First-principles data

Hf2TiNb2N5 in No. 71, +2.25% (010) biaxial strain, out-of-plane dimension fixed | MACE-MPA-0 (machine-learned potential) | energy relative to the unstrained cell: 18.64 meV/atom | mean in-plane stress, positive in tension: 11.51 GPa
GaAl4P5 in No. 44, uniaxial strain ∥ [010]: +1% | GFN1-xTB (tight binding) | energy relative to the unstrained cell: 0.664 meV/atom | uniaxial stress, positive in tension: 0.978 GPa
VF2 in No. 136, -0.5% equibiaxial strain in (001) | MACE-MPA-0 (machine-learned potential) | energy relative to the unstrained cell: 0.229 meV/atom | mean in-plane stress, positive in tension: -0.545 GPa
kieserite-type H2CoSeO5, -3% equibiaxial strain in (001) | PET-OMat-S (machine-learned potential) | energy relative to the unstrained cell: 7.737 meV/atom | mean in-plane stress, positive in tension: -3.840 GPa
CuAu-type CuInS2, uniaxial strain ∥ [100]: +2% | PET-OMAD-S (machine-learned potential) | energy relative to the unstrained cell: 1.915 meV/atom | uniaxial stress, positive in tension: 1.495 GPa
paraelectric LiTaO3, uniaxial strain ∥ [1-100]: -1.5% | PW91 | energy relative to the unstrained cell: 1.775 meV/atom | uniaxial stress, positive in tension: -3.522 GPa
HfWTi2O8 in No. 6, +0.5% equibiaxial strain in (001) | vdW-DF-C09 | energy relative to the unstrained cell: 0.450 meV/atom | mean in-plane stress, positive in tension: 1.235 GPa
WMo2Si6 in No. 21, +1% equibiaxial strain in (010) | DFT (r2SCAN) | energy relative to the unstrained cell: 4.112 meV/atom | mean in-plane stress, positive in tension: 5.057 GPa
SrLaCuO4 in No. 107, +3% (001) biaxial strain, out-of-plane dimension fixed | DFT (r2SCAN) (remark: doubtful) | energy relative to the unstrained cell: 20.32 meV/atom
TaCo6Ge6 in No. 191, +2% [1-100] uniaxial strain, lateral dimensions fixed | MACE-MPA-0 (machine-learned potential) | energy relative to the unstrained cell: 4.661 meV/atom | uniaxial stress, positive in tension: 5.584 GPa
KNaSbNbO6 in No. 216, -1.5% equibiaxial strain in (110) | DFT (PBE) | energy relative to the unstrained cell: 6.688 meV/atom | mean in-plane stress, positive in tension: -5.472 GPa
ZB GaAs, -2% equibiaxial strain in (110) | GFN1-xTB (tight binding) | energy relative to the unstrained cell: 6.492 meV/atom | mean in-plane stress, positive in tension: -2.226 GPa